Computed values

At the transition-state theory on r2SCAN+rVV10 level, the reaction O-H* + HfCl4 → O-HfCl3* + HCl at a full inhibitor layer of acetylacetone (enol) (bound by Hacac + OH* → C5H7O2* + H2O; 2.8 per nm²), less one molecule per cell, on Cu2O(100) with 5.6 bridging OH/nm² (model of native copper oxide) (supercell area 1.43 nm², p_gas = 10 Pa) (remark: not checked against measurements; the inhibitors move aside, over an unknown barrier; with estimated vibrations) shows a Arrhenius activation energy of the reaction from the adsorbed state (250 °C) of 1.11 eV, a log10 of the prefactor of the reaction from the adsorbed state in s⁻¹ (250 °C) of 13.1, a log10 of the rate constant of the reaction from the adsorbed state in s⁻¹ (250 °C) of 2.4, a log10 of the reverse rate constant in s⁻¹ (250 °C) of 11.6 and a log10 of the reaction probability per collision (250 °C) of 0.0.